DFT results

Au2Bi2SnSb [Pmm2] by PBEsol -> density ρ 10.91 g cm⁻³, mean NN distance 2.939 Å, a-axis lattice constant 4.823 Å, lattice parameter b 4.826 Å, c 13.77 Å, mean distance between the bismuth site and the 4 closest atoms 3.008 Å
ordered Sc0.5Al0.5N [I4_1/amd] by PBEsol -> density ρ 4.191 g cm⁻³, mean NN distance 2.037 Å, a-axis lattice constant 4.355 Å, c 8.352 Å, mean distance between the aluminum site and the 6 closest atoms 2.116 Å
ZrTaTi2Si4 [Pmmm] by r2SCAN -> density ρ 6.357 g cm⁻³, mean NN distance 2.618 Å, a-axis lattice constant 3.655 Å, lattice parameter b 4.513 Å, c 7.605 Å, mean distance between the zirconium site and the 12 closest atoms 2.856 Å
Zn5HgS6 [P3m1] by LDA -> density ρ 5.142 g cm⁻³, mean NN distance 2.300 Å, a-axis lattice constant 3.783 Å, c 18.76 Å, mean distance between the sulfur site and the 4 closest atoms 2.330 Å
In3BP2As2 [Cm] by PBE -> density ρ 5.008 g cm⁻³, mean NN distance 2.333 Å, a-axis lattice constant 13.36 Å, lattice parameter b 4.012 Å, c 7.104 Å, β angle of the conventional unit cell 98.94 deg
NbTiSi4 [F222] by PBEsol -> density ρ 4.958 g cm⁻³, mean NN distance 2.538 Å, a-axis lattice constant 4.783 Å, lattice parameter b 8.251 Å, c 8.592 Å, mean distance between the niobium site and the 10 closest atoms 2.685 Å
hcp Hf by PBEsol -> density ρ 13.77 g cm⁻³, mean NN distance 3.089 Å, a-axis lattice constant 3.157 Å, c 4.989 Å, mean distance between the hafnium site and the 12 closest atoms 3.123 Å; vs observed: density = 13.1 g/cm³ (α, 300 K), a = 3.19 Å (hexagonal)
AgTe [P6_3mc] by PBE -> density ρ 6.237 g cm⁻³, mean NN distance 2.730 Å, a-axis lattice constant 4.295 Å, c 7.850 Å, d_min(Ag–any atom) 2.730 Å; vs observed: AgTe (empressite, Pnma): density = 7.51 g/cm³ (298 K)
MgZn2O3 [Cm] by PBEsol -> density ρ 4.744 g cm⁻³, mean NN distance 1.969 Å, a-axis lattice constant 5.590 Å, lattice parameter b 9.680 Å, c 5.575 Å, β angle of the conventional unit cell 109.5 deg
TaTiO4 [Cmmm] by PBEsol -> density ρ 7.298 g cm⁻³, mean NN distance 1.997 Å, a-axis lattice constant 6.619 Å, lattice parameter b 6.748 Å, c 2.984 Å, mean distance between the titanium site and the 6 closest atoms 1.995 Å
CuIn2O4 [Fd-3m] by PBEsol -> density ρ 6.703 g cm⁻³, mean NN distance 2.059 Å, a-axis lattice constant 8.912 Å, mean distance between the indium site and the 6 closest atoms 2.183 Å
Ti2NbN2 [R3m] by PBE -> density ρ 6.174 g cm⁻³, mean NN distance 2.127 Å, a-axis lattice constant 3.034 Å, c 21.93 Å, average Ti-site bond length (first coordination sphere) 2.126 Å
MnPtNi2 [C2/m] by PBE -> density ρ 11.80 g cm⁻³, mean NN distance 2.588 Å, a-axis lattice constant 8.632 Å, lattice parameter b 2.711 Å, c 4.511 Å, β angle of the conventional unit cell 101.7 deg
SnWS2Se2 [P-6m2] by PBE+D3(BJ) -> density ρ 7.001 g cm⁻³, mean NN distance 2.609 Å, a-axis lattice constant 3.307 Å, c 13.14 Å, mean distance between the tin site and the 6 closest atoms 2.775 Å
AgIn4 [Ccce] by PBE -> density ρ 7.194 g cm⁻³, mean NN distance 2.906 Å, a-axis lattice constant 6.450 Å, lattice parameter b 12.58 Å, c 6.454 Å, mean distance between the silver site and the 8 closest atoms 2.918 Å
HfGeSiN4 [Pm] by PBEsol -> density ρ 6.271 g cm⁻³, mean NN distance 1.821 Å, a-axis lattice constant 7.765 Å, lattice parameter b 3.135 Å, c 7.975 Å, β angle of the conventional unit cell 113.9 deg
Ni4Bi3Sb [P-3m1], P-3m1 configuration, 25% heteroatomic pairs by PBEsol -> density ρ 11.12 g cm⁻³, mean NN distance 2.619 Å, a-axis lattice constant 4.045 Å, c 20.74 Å
KNi2Hg9 [P6/mmm] by PBE -> density ρ 10.84 g cm⁻³, mean NN distance 2.873 Å, a-axis lattice constant 9.060 Å, c 4.226 Å, mean distance between the nickel site and the 9 closest atoms 2.822 Å
LuPtBi [P4/nmm] by PBEsol -> density ρ 12.73 g cm⁻³, mean NN distance 2.874 Å
Ge3Se2Te [Immm] by PBEsol -> density ρ 6.079 g cm⁻³, mean NN distance 2.800 Å, a-axis lattice constant 4.015 Å, lattice parameter b 5.697 Å, c 12.03 Å, mean distance between the germanium site and the 6 closest atoms 2.842 Å
CsCl-type AuMn by PBE (remark: not the ground state) -> density ρ 12.59 g cm⁻³, mean NN distance 2.784 Å, a-axis lattice constant 3.215 Å, mean distance between the manganese site and the 8 closest atoms 2.784 Å; vs observed: a = 3.255 Å (β, CsCl type)
Bi2TaOsO8 [I-4] by PBE -> density ρ 9.127 g cm⁻³, mean NN distance 1.974 Å, a-axis lattice constant 5.364 Å, c 11.60 Å, mean distance between the bismuth site and the 8 closest atoms 2.479 Å
rock-salt LaS [Fm-3m] by PBEsol -> density ρ 5.796 g cm⁻³, mean NN distance 2.904 Å, a-axis lattice constant 5.808 Å, mean distance between the lanthanum site and the 6 closest atoms 2.904 Å; vs observed: density = 5.61 g/cm³ (x-ray), a = 5.842 Å (NaCl type)
PbSi5C3Ge3 [P3m1] by rev-vdW-DF2 -> density ρ 5.220 g cm⁻³, mean NN distance 2.210 Å, a-axis lattice constant 3.166 Å, c 22.04 Å, mean distance between the lead site and the 10 closest atoms 3.249 Å